Computed values

| Crystal | Symmetry | Case | Functional | Remark | Result |
|---|---|---|---|---|---|
| clean hexagonal La2O3(0001) | - | band of the Hf-O stretch of O bonded to Hf and two La (one mode per cell) at the reacting site after the step HfCl4 → HfCl3* + Cl*, 1.2 nm² cell | DFT (PBEsol) | such values missed their lab check in r2SCAN+rVV10; other bonds also changed, which the equation doesn't show; the product may have lower forms | harmonic wavenumber 684 cm-1 |
| Si0.5Ge0.5(100)-(2×1), with one H on each dimer atom | - | recoil ejection of SiH from the surface, kick 50° from the outward normal at a random open azimuth to the group SiH as a whole, which has 3 Si-Ge bonds to the surface and whose Si lies 1.47 Å below the highest atom, 1.22 nm² cell at 0 K, one trajectory after a recoil of 8.626 eV, the departing fragment being the kicked atoms with any ligands that hung on them, less any that have broken away | r2SCAN molecular dynamics | - | magnetic moment within the departing fragment's atomic spheres (at 144.02 fs) 0.00 μB |
| hydroxylated α-Al2O3(0001) surface bearing 15.3 bridging OH per nm² | - | reaction O-H* + Zr(MeCp)2Me(OMe) → O-Zr(MeCp)2(OMe)* + CH4 (first ligand exchange), 1.37 nm² cell | RPBE//r2SCAN+rVV10 | r2SCAN+rVV10 missed its lab check on barriers; a higher saddle may lie on the way; a lower path may exist; crowded by its periodic images | activation barrier (from the adsorbed state) 2.73 eV; transition-state energy (relative to the separated reactants) 3.21 eV; reverse barrier (from the adsorbed products) 2.85 eV; overall barrier (largest rise from any state to a later one, desorption included) 3.21 eV |
| amorphous SiO2 with an orthorhombic Hf0.5Zr0.5O2(100) overlayer | - | added Al atom (bonded to 5 O at 1.77 to 2.02 Å; 1.5 Å into the orthorhombic Hf0.5Zr0.5O2 from the interface) at an O vacancy with 2 Al in place of Hf and Zr beside it (charge +2; 1.2 Å into the orthorhombic Hf0.5Zr0.5O2 from the interface) in a stack | r2SCAN ΔSCF on HSE06 geometries | atoms' shifts narrowly missed their lab check; one small model of the interface; the alloy is an ordered stand-in | core-level Al 2p binding energy (from the valence band maximum of orthorhombic Hf0.5Zr0.5O2, calibrated to one measured line) 72.99 eV |
| diamond(111), with one H on each top C atom, after replacing 13.7 H per nm² by F | - | reaction H(surface) + HF(g) → F(surface) + H2(g), 0.88 nm² cell | rev-vdW-DF2//r2SCAN+rVV10 | r2SCAN+rVV10 missed its lab check on metals | mean reaction energy (from zero up to this coverage) 0.98 eV; mean reaction energy (from 9.1 per nm² up to this coverage) 1.32 eV |
| α-cristobalite SiO2(101) with 4.9 single silanols per nm² | - | band of the Si-O stretch of O bonded to Hf and Si (mixed with the Hf-O stretch of O bonded to Hf and Si; one mode per cell) at the reacting site before the step O-HfCl3* + H → O-HfCl2* + HCl (earlier: HfCl4 binds at O-H and loses Cl as HCl), 1.6 nm² cell | DFT (PBEsol) | such values missed their lab check in r2SCAN+rVV10 | harmonic wavenumber 1008 cm-1 |
| nickel monosilicide | Pnma, #62 | Br bound to the Ni vacancy | r2SCAN+rVV10 on rescaled r2SCAN geometries | not checked against measurements; the small cell strains the interstitial, raising its energy | log10 of the vacancies per host atom needed to trap half of the Br (100 °C) -28.5; log10 of the vacancies per host atom needed to trap half of the Br (400 °C) -16.0; log10 of the vacancies per host atom needed to trap half of the Br (800 °C) -10.2 |
| indium zinc oxide (amorphous, 2 In per 1 Zn) | - | O atom (bonded to 4 Zn; 3.02 Å from the defect) at interstitial H (charge -1; as a hydroxyl; nearest metals Zn at 2.3 Å, Zn at 2.4 Å, Zn at 2.7 Å, In at 2.7 Å and In at 3.0 Å) | LAK on r2SCAN geometries | such values missed their lab check; a learned potential made the glass; it may ionize in a larger cell; metals trap two of the electrons, and in HSE06 such forms are almost never as stable as charge +1 | quadrupole coupling C_Q of ¹⁷O 2.07 MHz |
| amorphous In-Zn oxide (In:Zn = 1:2) | - | Zn atom (bonded to 4 O; 3.77 Å from the defect) at an O vacancy with two H 4.1 and 4.2 Å away (charge 0; as two H on metals; the missing O was bonded to 4 In; the metals nearest to the vacant site are In at 2.3 Å, In at 2.6 Å, In at 2.6 Å, In at 2.8 Å and Zn at 3.0 Å) | DFT (r2SCAN) | such values missed their lab check; a learned potential made the glass | quadrupole coupling C_Q of ⁶⁷Zn -12.4 MHz; field-gradient asymmetry η 0.37 |
| the aqueous cleavage of the Si-H bond of Si-H at a corner of a ten-atom cage cut from silicon and capped with H, as on a (111) face (a cluster model of silicon) by NH2O⁻ | - | 3 further explicit waters, etchant at 1 mol/L, associative path | PBE0-D3(BJ)/SMD//B3LYP-D4 | this method missed its lab check | Gibbs energy of the product complex relative to the separated reactants (25 °C) 13.1 kJ/mol |
| Hf diffusion along the (10-12)[1-210] symmetric tilt grain boundary in hcp Ru | - | - | DFT (r2SCAN) | this method missed its lab check | energy of the substitutional Hf above the most stable state of Hf there 0.00 eV; energy of the pair of substitutional Hf and a vacancy on Ru sites above the most stable state of Hf there 1.24 eV |
| zirconium(IV) silicate | I41/amd, #141 | defect pair of a Zr monovacancy and the H interstitial, charge -3, atom: O with 1 Si at 1.59 Å and 1 Zr at 2.06 Å, 2.2 Å from the defect | DFT (r2SCAN) | - | Bader charge of O (ground state) -1.44 e; change in the Bader charge of O (from the perfect crystal) 0.04 e |
| amorphous Ga-Zn oxide (Ga:Zn = 2:1) | - | O atom (neighbours Ga at 1.84 Å (which has 4 O), Ga at 1.84 Å (4 O), Zn at 2.05 Å (4 O); 2.13 Å from the defect) at an O vacancy (charge +2; the missing O was bonded to 1 Ga and 2 Zn; nearest metals Ga at 1.9 Å, Zn at 2.9 Å, Ga at 2.9 Å, Zn at 3.0 Å and Zn at 3.1 Å) | LAK with a full core hole on r2SCAN geometries | such values missed their lab check; a learned potential made the glass | shift of the onset of the O K-edge absorption (relative to the same atom without the defect) -0.52 eV; shift of the centroid of the O K-edge absorption (relative to the same atom without the defect) -0.06 eV |
| amorphous GeS2 | - | one triplet O2 molecule, at one cell's bottleneck, centred 2.62 Å from the nearest atom of the undisturbed glass, closest contact O to S 2.84 Å | r2SCAN+rVV10 | not checked against measurements; a learned potential made the glass; the search can miss sites where the gas takes an electron or reacts; the top is approximate, as no saddle converged | barrier to permeation (highest point of the easiest path through the glass, relative to the free gas) 0.23 eV; barrier to diffusion (highest point of the easiest path through the glass, relative to the lowest site) 0.51 eV; zero-point correction to the barrier to permeation 0.03 eV |
| Ge(110) with one F on each top Ge atom | - | etch step (*Ge)(*GeF)2GeF + NH3(g) → (*Ge)(*GeF)2Ge(NH2) + HF(g) (NH3 replacing F), 1.36 nm² cell | rev-vdW-DF2//r2SCAN+rVV10 | r2SCAN+rVV10 missed its lab check on barriers | activation barrier (from the adsorbed state) 0.67 eV; transition-state energy (relative to the separated reactants) -0.25 eV; reverse barrier (from an intermediate) 0.21 eV; overall barrier (largest rise from any state to a later one, desorption included) 1.07 eV |
| IrCp(CO)2 adsorbed on Ir(111) precovered with 1.9 (Cp) per nm² | - | 1.61 nm² cell | optB88-vdW//rev-vdW-DF2 | the same calculation in rev-vdW-DF2 missed its lab check on clean surfaces; an adsorbate's ring lies on the surface, and has nearly left its metal; the layer has a lower arrangement that the search missed | adsorption energy (negative if bound) -3.00 eV; change in adsorption energy from the clean surface (positive if weaker) 0.45 eV |
| a-HfO2/a-Al2O3 interface with a nearby oxygen vacancy | - | 1.9 Å into the amorphous Al2O3 from interface 1 | hybrid DFT (HSE06) | one site in one model; a metastable level; this method missed its lab check | transition level above valence band of amorphous HfO2 (+1/0) 3.45 eV |
| tantalum monoarsenide | I41md, #109 | freestanding nanowire (growth direction [110], diameter 1.62 nm), 58 atoms per repeat, as Ta29As29 | RPBE on rescaled r2SCAN geometries | this method missed its lab check on elements' work functions; partly reconstructed from the ideal cut; a lower structure may have been missed | work function 4.37 eV |
| indium gallium oxide (amorphous, 1 In per 5 Ga) | - | O atom (neighbours Ga at 1.81 Å (which has 4 O), Ga at 2.03 Å (6 O), Ga at 2.05 Å (5 O), Ga at 2.19 Å (5 O); 2.34 Å from the defect) at an O vacancy (charge +2; the missing O was bonded to 3 Ga; nearest metals Ga at 2.1 Å, Ga at 2.5 Å, Ga at 2.8 Å, Ga at 3.1 Å and Ga at 3.2 Å), 1 eV broadening, energy scale calibrated to ZnO's measured peak | r2SCAN with a full core hole | not checked against measurements; a learned potential made the glass | peak cross-section of the O K-edge absorption (1st of 2 peaks) 1.19 Mb; peak cross-section of the O K-edge absorption (2nd of 2 peaks) 0.95 Mb |
| gas-phase reaction Sn(OH)2Cl2 + H2O → Sn(OH)3Cl + HCl | - | - | ωB97X-D3(BJ) | - | reaction entropy at 298 K and 1 bar 4.0 J/(mol K); zero-point contribution to the reaction enthalpy -6.7 kJ/mol |
| CdTe | F-43m | in biaxial tension in (110), equal strains in the plane, free along its normal | RPBE | past the first instability in r2SCAN | mean in-plane true stress (at 12% biaxial strain) 4.34 GPa; mean in-plane true stress (at 14% biaxial strain) 4.40 GPa; mean in-plane true stress (at 15% biaxial strain) 4.35 GPa; mean in-plane true stress (at 16% biaxial strain) 4.23 GPa |
| ZrO2 in the tetragonal P42/nmc phase with 6.25% yttrium and 3.12% tungsten substitution on the cation sublattice | - | stress-free, one quasi-random Zr29Y2WO64 cell | r2SCAN+rVV10 | not checked against measurements | Hill bulk modulus 185 GPa; Hill shear modulus 66 GPa |
| the reaction Al(CH3CH(CH2)CH3)F* → AlF* + CH3CH(CH2)CH3* on Al-terminated D023-ZrAl3(110) | - | - | rev-vdW-DF2 | this method missed its lab check | activation barrier from the adsorbed reactant 0.60 eV |
| clean β-Ga2O3(010) surface | - | surface Ga atom (bonded to 5 O; 1.7 Å below the adsorbate-free surface's top heavy atom) beside reacted GaEt3 (split into C4H10Ga (on O) and C2H5 (on Ga)), coverage 0.73 per nm² | PBEsol ΔSCF on r2SCAN+rVV10 geometries | its lab check passed, but had no case like this; the surface is metastable, as it has a lower form; its calibration, in a metal, may not carry over; other products may be lower | core-level Ga 2p3/2 binding energy (from the vacuum level of the adsorbate-free surface, calibrated to one measured line) 1123.25 eV |
| wurtzite aluminium nitride | - | substitutional Pd on the Al site, charge -3, no free-carrier scattering, 1e20 defects/cm³ | HSE06 (partly with r2SCAN force constants) + T-matrix and Boltzmann transport | the same calculation in r2SCAN missed its lab check on dopants that give free carriers; from a small supercell, whose images affect the defect strongly; rough, as an atom is too loosely held to be harmonic | mean phonon-defect scattering rate from the mass change alone (2 THz) 1.4 ns⁻¹; mean phonon-defect scattering rate from the mass change alone (3 THz) 11 ns⁻¹; mean phonon-defect scattering rate from the mass change alone (4 THz) 88 ns⁻¹; mean phonon-defect scattering rate from the mass change alone (6 THz) 170 ns⁻¹; mean phonon-defect scattering rate from the mass change alone (8 THz) 60 ns⁻¹; mean phonon-defect scattering rate from the mass change alone (12 THz) 67 ns⁻¹ |
| 4H-carborundum | - | defect pair of substitutional Sc on the Si site and a Si monovacancy, on the hexagonal site of Si and the quasi-cubic site of Si, net spin 3 μB at charge -2 and 2 μB at charge -3 | HISS | the same atoms are lower as another defect; the spin is unsure; the pair isn't bound at some charges; such barriers missed their lab check, and real ones can be far lower | Marcus capture barrier (electron capture at charge -2) 0.02 eV |
| 2-atom Bi cluster on the bare RuO2(110) surface | - | lowest form found, unreacted with the surface | RPBE | the same calculation in r2SCAN+rVV10 missed its lab check; the slab's magnetism may be an artefact | binding energy per atom against isolated adatoms (positive if bound) 0.55 eV; energy to detach one atom as an isolated adatom 1.10 eV; binding energy per atom against free atoms (positive if bound) 2.25 eV |
| anatase TiO2(101) fluorinated to 5.2 terminal plus 5.2 bridging F per nm² | - | etch step *TiF + HF(g) → *TiF-F + H (on 1 O), where F is shared with Ti (HF splitting its H-F bond), at a site with one Ti that starts bonded to O at 1.86, O at 1.93, O at 1.93, O at 1.96, O at 2.00 and F at 1.98 Å, 1.16 nm² cell | r2SCAN+rVV10 | charges from the smooth valence density | total Bader charge of the atoms that came from the gas (at the transition state) -0.02 e |
| a-SiO2 between two W(110) contacts (1.8 extra O/nm²) | - | interstitial O (1.2 Å outside the electrode's outer plane; nearest its centre are O at 0.0 Å, W at 2.0 Å and W at 2.1 Å) in a stack | PBEsol on r2SCAN geometries | atoms' shifts narrowly missed their lab check; one small model of the interface; the stack has a lower, rebuilt form | initial-state W 4f binding-energy shift caused by the defect (one atom 3.5 Å from the defect's centre) 0.01 eV; initial-state W 4f binding-energy shift caused by the defect (one atom 3.6 Å from the defect's centre) -0.09 eV; initial-state W 4f binding-energy shift caused by the defect (one atom 3.7 Å from the defect's centre) -0.01 eV |
| diamond cubic Si | Fd-3m | Au on Si's site next to interstitial Li, charge -1, spin 1/2, about C1 symmetry, nucleus: Si with 4 Si at 2.33 to 2.36 Å, 5.92 Å from the atom with the most spin | PBEsol on HSE06 geometries | - | net spin on the atom (in its Voronoi cell) 0.025 electrons |
| ordered Sc0.125Al0.875N | Cm, #8 | substitutional Pt on the Al site, an ordered alloy, on the 2a site with 4 N neighbours at a mean 1.91 Å | hybrid DFT (HSE06) | - | distance from the Pt atom to its nearest neighbour, N (charge -1) 2.13 Å; displacement of the Pt atom from the lattice site (charge -1) 0.31 Å; distance from the Pt atom to its nearest neighbour, N (charge -2) 2.08 Å; displacement of the Pt atom from the lattice site (charge -2) 0.51 Å; distance from the Pt atom to its nearest neighbour, N (charge -3) 2.09 Å; displacement of the Pt atom from the lattice site (charge -3) 0.58 Å |
| substitutional C on an O site with added H near the amorphous HfO2/amorphous InGaZnO4 interface | - | 3.1 Å into the amorphous InGaZnO4 from interface 1 | hybrid DFT (HSE06) | one site in one model; shallow levels aren't counted; the passivant doesn't stay bonded at the defect; includes a wider rearrangement of the stack; its depth differs with its charge | stable charge across the gap of amorphous InGaZnO4 7 e |